Simulation summary

Q: What does HSEsol+SOC give for the (110) surface of MgRuGa (I4mm) (11.2 Å film)?
A: The calculated band-gap energy is 0.00 eV.